We ran EAM (force field) on intermetallic Co4Pd3 [I4/mmm] (remark: without LO-TO splitting) and found that its highest phonon wavenumber at q = 0 (without LO–TO splitting) is 274 cm⁻¹.
When Pd2AgSn [P4/mmm] is calculated with optPBE-vdW (remark: doubtful: it relaxed to a cell whose proportions differ from the given one's by over 8%; without LO-TO splitting), the highest phonon wavenumber at q = 0 (without LO–TO splitting) is 171 cm⁻¹.
When CuAgAl2S3Te [Cm] is calculated with MACE-MPA-0+D3(BJ) (machine-learned potential) (remark: without LO-TO splitting), the highest phonon wavenumber at q = 0 (without LO–TO splitting) is 410 cm⁻¹.
When intermetallic Hf3MnCo2 [P-3m1] is calculated with PET-OMat-S (machine-learned potential) (remark: without LO-TO splitting), the highest phonon wavenumber at q = 0 (without LO–TO splitting) is 230 cm⁻¹.